First-principles data

cubic Mo (molybdenum) (space group Im-3m), interstitial C paired with Cu substituting for Mo, 108-atom host supercell | RPBE on rescaled r2SCAN geometries (remark: not checked against measurements; the interaction reaches far, so further shells and periodic images may matter; only an order of magnitude, with no vibrational entropy) | common logarithm of the equilibrium pair formation constant at 100 °C (pairs over the product of unbound solutes, each normalised per host atom, at infinite dilution): 8.8 | common logarithm of the equilibrium pair formation constant at 400 °C (pairs over the product of unbound solutes, each normalised per host atom, at infinite dilution): 5.0
cubic Co (cobalt) (space group Fm-3m), interstitial O paired with Mn substituting for Co, 108-atom host supercell | PBEsol on rescaled r2SCAN geometries (remark: not checked against measurements; the functionals find different magnetic states; only an order of magnitude, with no vibrational entropy) | common logarithm of the equilibrium pair formation constant at 100 °C (pairs over the product of unbound solutes, each normalised per host atom, at infinite dilution): 4.8 | common logarithm of the equilibrium pair formation constant at 400 °C (pairs over the product of unbound solutes, each normalised per host atom, at infinite dilution): 3.0
Al (space group Fm-3m), F-N pair (F off-centre on a vacant Al site and interstitial N), 108-site supercell | RPBE on rescaled r2SCAN geometries (remark: not checked against measurements; may include binding to the vacancy beside F; the interaction reaches far, so further shells and periodic images may matter; only an order of magnitude, with no vibrational entropy) | common logarithm of the equilibrium pair formation constant at 100 °C (pairs over the product of unbound solutes, each normalised per host atom, at infinite dilution): 4.6 | common logarithm of the equilibrium pair formation constant at 400 °C (pairs over the product of unbound solutes, each normalised per host atom, at infinite dilution): 2.9